DFT results

cubic lanthanum oxide (Ia$\bar{3}$), Ru interstitial | HSE (remark: a lower state may be missing; this method missed its lab check on levels) | zero-phonon line energy E$_{ZPL}$ for capture of an electron by the defect with charge +3: 3.13 eV | lattice reorganization energy λ (e⁻ capture, initial q = +3): 0.97 eV | average vibrational quantum for electron capture by a centre of charge +3: 52 meV | Huang–Rhys factor S (lower bound, electron capture, q = +3): 18.7 | classical barrier for nonradiative electron capture in the +3 charge state: 1.20 eV | E$_{em}$ (radiative e⁻ capture, initial charge +3): 2.16 eV
H-terminated Si(001)-(2×1) except at the reaction site, reaction Ga(C2H5)3(g) → Ga(C2H5)2* + C2H5* (dissociative adsorption) at neighbouring atoms of two dimers in one row (bare Si and bare Si), 2.36 nm² surface cell | r²SCAN+rVV10 (remark: not checked against measurements) | ΔE$_{ads}$ before reaction (negative if bound): -1.09 eV | energy of reaction, from isolated reactants to product: -3.22 eV
inward diffusion of H at the Si/Ti-terminated C54-TiSi2(131) surface, axes a < b < c, 1.4 H atoms/nm², from its most stable site up to 2.15 Å deep to that 2.15 to 4.3 Å deep, no tunneling | BEEF-vdW + harmonic transition-state theory on rescaled rev-vdW-DF2 geometries and vibrations (remark: not checked against measurements) | log10 of the rate coefficient in 1/s at 200 °C: 9.7 | log10 of the rate coefficient in 1/s at 300 °C: 10.3 | log10 of the rate coefficient in 1/s at 400 °C: 10.8
β-Si$_3$N$_4$(0001) with NH$_2$ and NH coverages of 6.0 and 6.0 nm⁻², band of the N-H stretch of weakly hydrogen-bonded NH bonded to two Si (one mode per cell) at the reacting site after the step N-HfCl3* + N2H4 → N-HfCl2(NHNH2)* + HCl (earlier: HfCl4 binds at N-H and loses Cl as HCl), cell area 1.5 nm² | GGA-PBEsol (remark: the product may have lower forms) | average bond length for the stretching mode: 1.031 Å
HfO$_2$/SiO$_2$/(110) Si heterostructure, O atom (bonded to 4 Hf at 2.10 to 2.38 Å; 2.7 Å from the defect's centre; 4.2 Å into the amorphous HfO2 from the SiO2/HfO2 interface nearest the channel's lower face) at an O vacancy (charge 0; 4.8 Å into the amorphous HfO2 from the SiO2/HfO2 interface nearest the channel's upper face) in a stack | HSE06 ΔSCF (remark: atoms' shifts narrowly missed their lab check; one small model of the interface; not converged with the cell's size) | O 1s core-level shift (CLS) referenced to the same atom in the defect-free cell: 0.23 eV
Si-C bond of Si(OH)$_3$-CH$_2$F cleaved by water in aqueous solution (a cluster model of an as-made or plasma-treated low-k film), +3 explicit H2O, pure H2O, associative | LC-ωPBE-D3(BJ)/SMD//B3LYP-D4 (remark: this method missed its lab check) | Gibbs free energy of association of the separated reactants into the reactant complex at 25 °C: 10.7 kJ/mol | free energy of the adduct intermediate relative to the isolated reactants at 25 °C: 86.6 kJ/mol | G(TS2) − ΣG(isolated reactants) for Si–C breaking with 2 H transfers at 25 °C: 188.8 kJ/mol | Gibbs free energy of the product complex relative to the separated reactants at 25 °C: -90.5 kJ/mol
reaction Rh(CH2CHCHCH2)(Cp)* → Rh(CH2CHCHCH2)* + (Cp)* on Rh(111) precovered with 1.9 (Cp) per nm², surface cell area 1.57 nm² | optB88-vdW//rev-vdW-DF2 (remark: the same calculation in rev-vdW-DF2 missed its lab check on clean surfaces' barriers; no saddle, as the path falls straight to the products) | maximum energy along the proposed reaction path, relative to the gas-phase reactant: -1.65 eV
Ni(CH$_2$CHCH$_2$)$_2$_ads → Ni(CH$_2$CHCH$_2$)_ads + CH$_2$CHCH$_2$_ads on the Ni/Si-terminated (111) face of NiSi (areal density of preadsorbed Si = 2.6 nm⁻²), surface cell area 1.16 nm² | RPBE//rev-vdW-DF2 | activation energy (E$_a$) relative to the adsorbed reactant state: 0.32 eV | saddle-point energy with respect to the gaseous reactant: -0.11 eV | E$_{TS}$(covered) − E$_{TS}$(clean), both relative to the gas phase: 0.85 eV
rutile SnO2 (P42/mnm), Nb on Sn's site next to Zn on Sn's site, in its lowest form at each charge | HSE (remark: the supercell may bias an open shell's anisotropy; not checked against measurements) | Fermi level above E$_V$ at which the stable charge state changes between +1 and 0, for a hydrostatic volume change of -1.5%: 0.413 eV | Fermi level above E$_V$ at which the stable charge state changes between +1 and 0, for a hydrostatic volume change of +1.5%: 0.447 eV | ε(+1/0) − E$_{VBM}$ at -2% biaxial (001) strain: 0.453 eV | ε(+1/0) − E$_{VBM}$ at +2% biaxial (001) strain: 0.426 eV | (+1/0) charge transition level above the VBM at -1% strain under uniaxial stress along [100], most favorable defect orientation: 0.438 eV | (+1/0) charge transition level above the VBM at +1% strain under uniaxial stress along [100], most favorable defect orientation: 0.436 eV
adsorbed Ag monomer on compressively strained Pt(111) (3%, biaxial) | r²SCAN+rVV10 (remark: this method missed its lab check on metal adatoms; the program warned about an electronic state) | adsorption energy referenced to the isolated gas-phase atom (negative if bound): -2.949 eV
initially bare Mo(110), then modified (added F: 7.2 per nm²), recoil ejection of MoF from the surface, kick along the outward normal to the group MoF as a whole with ligands that it shared with its neighbours, which has 10 Mo-Mo, 1 Mo-F and 2 F-Mo bonds to the surface and whose Mo lies 1.40 Å below the highest atom, 0.84 nm² cell at 0 K, one trajectory after a recoil of 9.206 eV | r²SCAN molecular dynamics | PE gain (t = 158.82 fs): 7.24 eV | PE gain (t = 211.13 fs): 7.64 eV | PE gain (t = 279.78 fs): 7.52 eV
initially bare TiN(100), then modified (N replaced by O: 5.6 per nm²), recoil ejection of TiO from the surface, kick along the outward normal to the group TiO as a whole with ligands that it shared with its neighbours, which has 3 Ti-N, 1 Ti-O and 4 O-Ti bonds to the surface and whose Ti lies 0.27 Å below the highest atom, 0.71 nm² cell at 0 K, one trajectory after a recoil of 11.17 eV | r²SCAN molecular dynamics | normal kinetic energy of TiO at 101.69 fs: 1.00 eV | normal kinetic energy of TiO at 132.32 fs: 0.80 eV | normal kinetic energy of TiO at 166.22 fs: 0.75 eV
2×1-reconstructed (100) face of germanium with one hydrogen atom chemisorbed on every dimer atom, those unreacted Ge-H bonds that were held in place (7 per cell) around the step Ge-H* + HfCl4 → Ge-Cl* + HfHCl3, cell area 1.3 nm² | finite-field PBEsol (remark: not checked against measurements; the product may have lower forms; each bond is taken as a local mode) | total integrated IR intensity of their stretching bands after the step (out-of-plane polarization): 132 km/mol
hydroxyl-terminated α-Al$_2$O$_3$(0001) at a bridging OH coverage of 15.3 nm⁻², C atom (in a molecule with no bond to the surface; bonded to 3 H and C; one of 3 alike) of intact adsorbed (3-aminopropyl)triethoxysilane, adsorbed at an areal density of 0.73/nm² | HSE06 ΔSCF on r²SCAN+rVV10 geometries (remark: its lab check passed, but had no case like this) | binding energy E$_b$ of the carbon 1s level with respect to the vacuum level of the surface without adsorbates (calibrated to one measured line): 290.09 eV
Zn diffusion along the coincidence interface of Cu(111) with bcc Ta(110), matched at 14:10 surface cells, rotated by 10.2°, Ta strained by 3.1% and -2.7% | GGA-PBEsol (remark: the same calculation in r2SCAN missed its lab check; an idealized interface) | total activation energy for diffusion along [$\bar{1}$01]: 1.77 eV | total activation energy for diffusion along [1$\bar{2}$1]: 1.77 eV | change in diffusion activation energy from bulk to boundary (direction of lowest activation energy): -0.24 eV | difference between grain-boundary and bulk activation energies plus segregation energy (lowest-barrier direction): -0.30 eV
metal-ferroelectric-metal stack of (111)-oriented Pca2_1 Hf$_{0.5}$Zr$_{0.5}$O$_2$ and Rh(111) electrodes at zero bias, 6 cation planes thick, ordered alloy, fcc Rh strained to fit the film, abrupt single-domain model, polarization counted from cubic fluorite, with 1/2 O added for each outermost cation at its top interface | TASK on r²SCAN+rVV10 geometries (remark: not checked against measurements) | Φ$_{Bn}$(P↑) − Φ$_{Bn}$(P↓), averaged over both interfaces: 0.09 eV